Calculated properties

When AlBN$_{2}$ (R3m) (ε$_{biax}$ = +1% in the (0001) plane) is calculated with DFT-LDA, the atomic volume is 8.2 Å^3/atom. When ordered Sn$_{0.5}$Si$_{0.5}$O$_{2}$ (Cmmm) (ε$_{biax}$ = -0.75% in the (001) plane) is calculated with rigid-ion Morse (force field), the atomic volume is 10.0 Å^3/atom. We ran PET-OMat-S (machine-learned potential) on IrScSi$_{3}$ (I4mm) (uniaxial strain ∥ [110]: +1.5%) and found that its elastic strain energy is 1.168 meV per atom and its uniaxial stress (+ tensile, − compressive) is 1.524 GPa. When ZrNbO$_{4}$ (P4/mmm) (uniaxial strain ∥ [110]: +2.4%) is calculated with DFT (PBEsol), the a is 3.585 Å, the length of lattice vector c is 4.944 Å, the density is 6.487 g/cc, the mean nearest-neighbor separation is 2.166 Å, the distance from oxygen to the closest atom in its first coordination shell is 2.160 Å and the longest O–neighbour distance in the first coordination sphere is 2.572 Å.